{"compound": "clean (0001) surface of ruthenium", "system": "adsorbed product of the step OMe* → H2C=O* + H* (earlier: OMe is adsorbed alone), coverage 0.99 per nm²", "method": "r2SCAN on r2SCAN+rVV10 geometries", "remark": "the product may have lower forms", "work function with the adsorbate [eV]": 4.88}
{"compound": "clean (111) surface of iridium", "system": "intact adsorbed MgCp2, coverage 0.98 per nm²", "method": "r2SCAN on r2SCAN+rVV10 geometries", "remark": "partly dissociated, with a bond stretched by over 18%", "work function with the adsorbate [eV]": 3.91}
{"compound": "clean (111) surface of rhodium", "system": "intact adsorbed dicobalt hexacarbonyl tert-butylacetylene, coverage 1.01 per nm²", "method": "r2SCAN on r2SCAN+rVV10 geometries", "remark": "at best metastable, as a reacted form is lower", "work function with the adsorbate [eV]": 4.57}
{"compound": "clean Si-Co-Si trilayer-terminated CoSi2(111)", "system": "intact adsorbed MgCp2, coverage 0.91 per nm²", "method": "r2SCAN on r2SCAN+rVV10 geometries", "remark": "partly dissociated, with a bond stretched by over 18%", "work function with the adsorbate [eV]": 3.77}
{"compound": "clean (111) surface of aluminum", "system": "reacted HBr (split into Br (on Al) and H (on Al)), coverage 0.91 per nm²", "method": "r2SCAN on r2SCAN+rVV10 geometries", "remark": "other products may be lower", "work function with the adsorbate [eV]": 4.77}
{"compound": "pristine RuAl (110) facet", "system": "reacted HfCl4 (split into Cl3Hf (on Al and Ru) and Cl (on Al and Ru)), coverage 1.00 per nm²", "method": "r2SCAN on r2SCAN+rVV10 geometries", "remark": "other products may be lower", "work function with the adsorbate [eV]": 5.23}
{"compound": "bare NiSi(010), in the setting Pnma, whose b is the shortest axis", "system": "reacted Pt(MeCp)Me3 (split into C8H13Pt (on Si) and CH3 (on Si)), coverage 0.89 per nm²", "method": "r2SCAN on r2SCAN+rVV10 geometries", "remark": "the thin slab distorts; the surface is metastable, as it has a lower form; other products may be lower", "work function with the adsorbate [eV]": 3.65}
{"compound": "O-covered Mo(110) (0.50 ML, threefold sites, 2×1)", "system": "reacted SiH2Cl2 (split into ClH2Si (on O) and Cl (on Mo)), coverage 0.89 per nm²", "method": "r2SCAN on r2SCAN+rVV10 geometries", "remark": "other products may be lower", "work function with the adsorbate [eV]": 4.71}